DFT results

## Mg$_{4}$Mn$_{2}$HfO$_{8}$ (No. 139)
a study of an altermagnet's splitting in HSE06 (with r²SCAN+U's k-mesh correction) results
remark: from a coarse k-mesh
mean altermagnetic splitting in HSE06: 0.061 eV

## TlFeO3 (No. 62)
a study of an altermagnet's splitting in HSE06 (with r²SCAN+U's k-mesh correction) results
remark: from a coarse k-mesh
mean altermagnetic splitting in HSE06: 0.024 eV

## MnClF$_{2}$ (No. 140)
a test of r²SCAN+U+rVV10's magnetic order (no splitting calculated) results
mean altermagnetic splitting in HSE06: 0.000 eV

## NiThSe3 (Pnma)
a study of an altermagnet's splitting in HSE06 (with r²SCAN's k-mesh correction) results
remark: from a coarse k-mesh
mean altermagnetic splitting in HSE06: 0.042 eV

## VF3 (Fd-3m)
a test of r²SCAN+U+rVV10's magnetic order (no splitting calculated) results
mean altermagnetic splitting in HSE06: 0.000 eV

## CsMn2F6 (Imma)
a test of r²SCAN+U's magnetic order (no splitting calculated) results
mean altermagnetic splitting in HSE06: 0.000 eV

## orthorhombic BiCrO$_{3}$
a study of an altermagnet's splitting in HSE06 (with r²SCAN's k-mesh correction) results
remark: from a coarse k-mesh
mean altermagnetic splitting in HSE06: 0.045 eV

## Mg$_{2}$ScCr$_{3}$S$_{8}$ (No. 166)
a test of r²SCAN's magnetic order (no splitting calculated) results
mean altermagnetic splitting in HSE06: 0.000 eV

## VTcI$_{6}$ (No. 43)
a study of an altermagnet's splitting in HSE06 (with r²SCAN+rVV10's k-mesh correction) results
remark: from a coarse k-mesh
mean altermagnetic splitting in HSE06: 0.110 eV